First-principles data

ludlockite As10Fe4O22Pb, +0.5% isotropic strain within the (001) plane by r2SCAN+rVV10 (remark: not the ground state) -> minimum optical phonon frequency ω_min at the Γ point (imaginary modes negative) 37.14 1/cm